Simulation summary

Compound, Symmetry, Case, Theory, Remark, Surface energy [J/m2]
AlIn₂P₂As, Cm, "(010)-oriented surface, slab thickness = 8.2 Å", PBEsol, -, 0.69
LiNbO3-type lithium tantalate, -, "(11-20)-oriented surface, slab thickness = 7.8 Å", r²SCAN, -, 1.54
NiPtGe₂, Pmc2₁, "(010)-oriented surface, slab thickness = 17.9 Å", PET-OMat-S (machine-learned potential), -, 1.45
NbHfC₂, P4/mmm, "(110)-oriented surface, slab thickness = 4.6 Å", SevenNet-0 (machine-learned potential), -, 1.49
ScCu2N2Cl, P-6m2, "(11-20) surface, 9.5 Å film", PBEsol, -, 0.61
CdPdHf₄, C2/m, "(100)-oriented surface, slab thickness = 5.9 Å", PBEsol, doubtful: it includes the strain energy of another functional's geometry, 3.04
PbCaS₂, R-3m, "(11-20)-oriented surface, slab thickness = 4.1 Å", PET-OMAD-S (machine-learned potential), -, 0.44
Ni₃Pd₂, Immm, "(001)-oriented surface, slab thickness = 6.6 Å", PBEsol, -, 1.93